1. antipolar orthorhombic (Pbca) Hf0.5Zr0.5O2 with Ce on 6.25% of the cation sites, clamped to the polar phase's (001) plane at +2% biaxial strain, in its own lowest orientation, one quasi-random Hf15Zr15Ce2O64 cell: r2SCAN+rVV10 V per cation 34.46 Å3, σ∥ (mean in-plane stress, tensile positive) 7.5 GPa
2. Rh(211) with adsorbed CHC(C)O: rev-vdW-DF2 total net Bader charge summed over the adsorbate atoms -0.62 e, work function shift on adsorption at 1 adsorbate per 1.07 nm² 0.47 eV, highest-frequency harmonic mode of the adsorbate 2945 cm-1